First-principles data

We ran r2SCAN meta-GGA on GaAsSe (space group P3m1) and found that its average volume per atom is 26.4 Å³/atom.

When Rh53Gd25 (space group R3) is calculated with r2SCAN meta-GGA, the average volume per atom is 17.7 Å³/atom.

We ran r²SCAN+rVV10 on AlGe2Se (space group P63/mmc) and found that its average volume per atom is 23.8 Å³/atom.

We ran GGA-PBEsol on CsV14S4 (space group P4/mmm) and found that its average volume per atom is 15.6 Å³/atom.